Simulation summary

Task: estimate the r2SCAN+rVV10 result for polar o-phase (Pca21) HfO2(001) with RuAl(110) top and bottom contacts shorted together (8 cation planes thick, CsCl-type RuAl strained to fit the film, abrupt single-domain model, polarization counted from cubic fluorite, polarized from bottom to top, with one O moved from the film's outermost layer into the electrode at the top interface, one per 79 Å², neutral cell) (remark: not checked against measurements).
Answer: ΔNe (Bader, defect to bottom electrode's own atoms) -0.01, defect-induced change in total Bader electron population of the top electrode's host atoms -0.52, Bader partial charge of the migrated O -1.40 e and distance of the displaced O past the first metallic plane of the electrode 1.32 angstrom

Task: estimate the r2SCAN+rVV10 result for the V/o-Hf0.5Zr0.5O2/V stack in short circuit ((001)-oriented Pca2_1 film, (110)-oriented metal) (8 cation planes thick, ordered alloy, bcc V strained to fit the film, abrupt single-domain model, polarization counted from cubic fluorite, polarized from bottom to top, with one O moved from the film's outermost layer into the electrode at the top interface, one per 79 Å², neutral cell) (remark: not checked against measurements).
Answer: ΔNe (Bader, defect to bottom electrode's own atoms) -0.24, defect-induced change in total Bader electron population of the top electrode's host atoms -0.32, Bader partial charge of the migrated O -1.39 e and distance of the displaced O past the first metallic plane of the electrode 2.04 angstrom

Task: estimate the r2SCAN+rVV10 result for a shorted capacitor of polar (Pca21) ZrO2 (001) between O-ended RuO2(100) electrodes (8 cation planes thick, rutile RuO2 strained to fit the film, abrupt single-domain model, polarization counted from cubic fluorite, polarized from bottom to top, with one O moved from the film's outermost layer into the electrode at the top interface, one per 80 Å², neutral cell) (remark: not checked against measurements; an electrode reconstructed; the film's middle turned into the tetragonal phase).
Answer: ΔNe (Bader, defect to bottom electrode's own atoms) 0.07, defect-induced change in total Bader electron population of the top electrode's host atoms 0.03, Bader partial charge of the migrated O -0.65 e and distance of the displaced O past the first metallic plane of the electrode 1.93 angstrom

Task: estimate the r2SCAN+rVV10 result for a shorted capacitor of polar (Pca21) Hf0.5Zr0.5O2 (001) between V-ended VN(111) electrodes (8 cation planes thick, ordered alloy, rock-salt VN strained to fit the film, abrupt single-domain model, polarization counted from cubic fluorite, polarized from bottom to top, with one O moved from the film's outermost layer into the electrode at the top interface, one per 79 Å², neutral cell) (remark: not checked against measurements; an electrode reconstructed; the vacancy moved or changed its form; the defect may be spread over several sites).
Answer: ΔNe (Bader, defect to bottom electrode's own atoms) 0.02, defect-induced change in total Bader electron population of the top electrode's host atoms 0.15, Bader partial charge of the migrated O -1.33 e and distance of the displaced O past the first metallic plane of the electrode 1.16 angstrom

Q: What does r2SCAN+rVV10 give for polar o-phase (Pca21) HfO2(001) with IrAl(110) top and bottom contacts shorted together (8 cation planes thick, CsCl-type IrAl strained to fit the film, abrupt single-domain model, polarization counted from cubic fluorite, polarized from bottom to top, with one O moved from the film's outermost layer into the electrode at the top interface, one per 79 Å², neutral cell) (remark: not checked against measurements)?
A: The ΔNe (Bader, defect to bottom electrode's own atoms) is 0.04, the defect-induced change in total Bader electron population of the top electrode's host atoms is -0.53, the Bader partial charge of the migrated O is -1.38 e and the distance of the displaced O past the first metallic plane of the electrode is 1.47 angstrom.